Calculated properties

Crystal  Case  Theory  Remark  Result
bare MgO (100) substrate  surface Mg atom (bonded to 4 O, and to O of the adsorbate; level with the adsorbate-free surface's top heavy atom; one of 3 alike) beside intact adsorbed Mo(CO)6, surface concentration Γ = 0.71 nm⁻²  r2SCAN ΔSCF on r2SCAN+rVV10 geometries  its lab check passed, but had no case like this; a bond of the surface opens  core-level Mg 2p3/2 binding-energy shift (relative to the substrate's own line) 0.95 eV; initial-state part of the Mg 2p3/2 shift (relative to the substrate's own line) 0.80 eV; final-state (screening) part of the Mg 2p3/2 shift (relative to the substrate's own line) 0.15 eV
bare β-Si₃N₄ (0001) surface  Mg atom (in C5H5Mg; bonded to 2 C, and to 3 N and Si of the surface) of reacted MgCp2 (split into C5H5Mg (on N and Si) and C5H5 (on Si)), surface concentration Γ = 0.67 nm⁻²  PBEsol ΔSCF on r2SCAN+rVV10 geometries  not checked against measurements; the surface is metastable, as it has a lower form; other products may be lower  core-level Mg 2p3/2 binding-energy shift (relative to Mg bonded to 10 C in gaseous MgCp2) -0.55 eV